DFT results

Task: estimate the TASK on r2SCAN geometries result for CdTe (F-43m) with Sb on 1.56% of the Te sites (2.3×10²⁰ cm⁻³) (periodic array of neutral dopants, at the undoped r2SCAN+rVV10 lattice, no spin-orbit coupling) (remark: not checked against measurements; its carriers are neither clearly free nor bound; the valence band edge is ill-defined).
Answer: average energy of the Sb p states in the valence band relative to the VB edge -0.13 eV, bottom of the Sb p level in the valence band (above the valence band edge) -0.20 eV, upper edge of the Sb p band in the valence band, relative to the VBM -0.06 eV, filling of the Sb p level in the valence band 100 % and share on Sb of the Sb p level in the valence band 29 %